Within optB88-vdW//r2SCAN+rVV10, Mo(CO)6 adsorbed on a full inhibitor layer of butanoic acid (bound by nPrCOOH → C4H7O2* + ½ H2; 5.6 per nm²), less one molecule per cell, on TiN (100), bare (1.78 nm² periodic slab model) (remark: not checked against measurements) is found to have a molecular adsorption energy (negative if bound) of -0.55 eV. The reaction O-H* + CoCp2 → O-Co(C5H5)* + CpH (CoCp2 = bis(cyclopentadienyl)cobalt) on amorphous HfO2 with 6.7 OH/nm² (1.19 nm² periodic slab model) was studied in optB88-vdW//r2SCAN+rVV10 (remark: not checked against measurements; its electronic state is in doubt; one patch of a glass that a learned potential made), where its ΔE, separated reactants → separated products equals 0.38 eV and its desorption energy of the gaseous by-product equals 0.97 eV. The reaction Mo(PhEt)(PhEt·H)* + H2 → MoH(PhEt)(PhEt·H)* + H* (with that H on an atom that held the fragment) on methylated amorphous SiO2 (a model of SiOCH), with 2.8 Si-CH3 and 1.4 OH per nm², carrying the product of O-H* + Mo(PhEt)2 → O-Mo(PhEt)(PhEt·H)* (1.45 nm² periodic slab model) was studied in ωB97M-V//r2SCAN+rVV10 (remark: not checked against measurements; a lower path may exist; one patch of a glass that a learned potential made; the precursor's own reaction is doubtful; the slab may have a lower form), where its reaction barrier from the adsorbed state equals 1.39 eV and its transition-state energy relative to the separated reactants equals 1.30 eV. Within r2SCAN+rVV10, the reaction C7H18NSi* + H2 → SiMe3(NEt2) + H* at a full inhibitor layer of (diethylamino)trimethylsilane (bound by SiMe3(NEt2) → SiC7H18N* + ½ H2; 1.9 per nm²) on bare Ru(0001) surface (1.57 nm² periodic slab model) (remark: this method missed its lab check on layers' densities and losses; includes a rearrangement of the surface; the adsorbed molecule has a nearly broken bond; the saddle covers only part of the step) is found to have a reaction barrier from the adsorbed state of 0.07 eV.